DFT results

LiFeS2O8 (C2/m) / SCAN / magnetic moment per atom 0.4 μB per atom
RbCoAlF6 (Imma) / r2SCAN meta-GGA / magnetic moment per atom 0.0 μB per atom
Sr2ZrRuO6 (I4/m), +4.5% biaxial strain in the (001) plane, other dimensions held / r2SCAN meta-GGA / magnetic moment per atom 0.2 μB per atom
BaMn4B (Pnma) / DFT (PBE) / magnetic moment per atom 1.9 μB per atom